Calculated properties

B1 C1 Ni4 (#123), in the Ag₄BC lattice
functional: r2SCAN
density of states within about 0.2 eV of the Fermi level: 0.522 states/eV per atom

Ir2 Nb1 (#139)
functional: HSEsol
density of states within about 0.2 eV of the Fermi level: 1.100 states/eV per atom
mean Fermi velocity: 3.679 10⁵ m/s

Cu1 Nb1 Rh2 (#123)
functional: PBEsol
density of states within about 0.2 eV of the Fermi level: 0.246 states/eV per atom
mean Fermi velocity: 4.894 10⁵ m/s
shear modulus (Hill average): 109.3 GPa
Young's modulus (Hill average): 285.7 GPa
elastic constant C11: 351.6 GPa
elastic constant C12: 169.0 GPa

Au1 Cu2 La1 (#123)
functional: HSE06
density of states within about 0.2 eV of the Fermi level: 0.480 states/eV per atom
mean Fermi velocity: 6.053 10⁵ m/s
shear modulus (Hill average): 9.62 GPa
Young's modulus (Hill average): 27.45 GPa
elastic constant C11: 82.87 GPa
elastic constant C12: 66.15 GPa

Ni2 W1 (#71), (001) plane strained biaxially by -2%
functional: WC
density of states within about 0.2 eV of the Fermi level: 0.590 states/eV per atom
mean Fermi velocity: 4.121 10⁵ m/s

Mo₂GaC MAX phase
functional: SCAN+rVV10
density of states within about 0.2 eV of the Fermi level: 0.511 states/eV per atom
energy relative to the R3m structure: -1.61 meV/atom

Ir3Cu (Pmmm)
functional: PBEsol
density of states within about 0.2 eV of the Fermi level: 0.920 states/eV per atom
mean Fermi velocity: 3.968 10⁵ m/s
shear modulus (Hill average): 155.1 GPa
Young's modulus (Hill average): 401.9 GPa
Drude plasma energy (mean over directions): 6.267 eV
resistivity times mean free path, ρλ (mean over directions): 6.608 10⁻¹⁶ Ω m²

Ca1 La3 Mg2 (#123)
functional: AM05
density of states within about 0.2 eV of the Fermi level: 0.900 states/eV per atom

Ag3 Pd1 (#221), in the Ag₃Cu lattice
functional: rev-vdW-DF2
remark: doubtful
density of states within about 0.2 eV of the Fermi level: 0.267 states/eV per atom
mean Fermi velocity: 9.117 10⁵ m/s

Co1 Pd1 Ti4 (#65)
functional: r2SCAN
density of states within about 0.2 eV of the Fermi level: 0.709 states/eV per atom

Ge1 Ru4 Si3 Sr2 (#38), under an applied pressure of 7.5 GPa
functional: HSE06
density of states within about 0.2 eV of the Fermi level: 0.151 states/eV per atom

Au3 Ti2 (#129)
functional: HSE06
density of states within about 0.2 eV of the Fermi level: 0.321 states/eV per atom
spin polarisation near the Fermi level: 14.92 %
largest spin moment on one atom: 0.693 μB

Al2 Si1 Ti1 (#63)
functional: SCAN+rVV10
density of states within about 0.2 eV of the Fermi level: 0.293 states/eV per atom

La2 Ru1 Se1 (#123)
functional: mBEEF
density of states within about 0.2 eV of the Fermi level: 0.361 states/eV per atom

SnGe3 (Cmcm)
functional: HSE06
density of states within about 0.2 eV of the Fermi level: 0.010 states/eV per atom

Co2 Ni1 W1 (#123)
functional: LDA
remark: doubtful: the average over energy may be far from the value at the Fermi level itself, and can even change the other way
density of states within about 0.2 eV of the Fermi level: 0.524 states/eV per atom

IrCuPt4 (I422)
functional: HSE06
density of states within about 0.2 eV of the Fermi level: 0.732 states/eV per atom

Cu1 Nb2 O1 S5 (#1), +4.5% axial strain along [010] at fixed cross-section
functional: HSE12s
density of states within about 0.2 eV of the Fermi level: 0.209 states/eV per atom
energy relative to the unstrained cell: 10.88 meV/atom
uniaxial stress, positive in tension: 3.554 GPa

Au1 Ca4 Cu1 (#97), (001) plane strained biaxially by +1%
functional: LDA
density of states within about 0.2 eV of the Fermi level: 0.752 states/eV per atom

CsCl-type FeSi, under an applied pressure of 12 GPa
functional: LDA
density of states within about 0.2 eV of the Fermi level: 0.355 states/eV per atom
mean Fermi velocity: 2.216 10⁵ m/s

Zr2Sn (I4/mmm), on the lattice of Ta2Sn
functional: PBEsol
density of states within about 0.2 eV of the Fermi level: 0.809 states/eV per atom
mean Fermi velocity: 3.431 10⁵ m/s

Se2 Ta1 Te2 W1 (#156)
functional: PBEsol
density of states within about 0.2 eV of the Fermi level: 0.508 states/eV per atom

Al1 In1 Pd2 (#194)
functional: HSE06
density of states within about 0.2 eV of the Fermi level: 0.265 states/eV per atom

Hf1 N4 Ti1 W2 (#25)
functional: optPBE-vdW
density of states within about 0.2 eV of the Fermi level: 0.298 states/eV per atom
spin polarisation near the Fermi level: -15.98 %
largest spin moment on one atom: 0.162 μB